Simulation summary

Formula	Case	Theory	Remark	Infrared intensity (per cell, field normal to the surface) [km/mol]
α-cristobalite SiO2(101) surface with 4.9 single silanol groups per nm²	band of the O-H stretch of weakly hydrogen-bonded OH bonded to Si (2 modes per cell) at the reacting site after the step In-O-H* + HfCl4 → In-O-HfCl3* + HCl (earlier: InMe3 binds at O-H and loses Me as CH4, then H2O replaces the grafted group's Me with OH, releasing CH4 (twice)), supercell cross-section 1.6 nm²	r²SCAN+rVV10	not checked against measurements; the product may have lower forms	100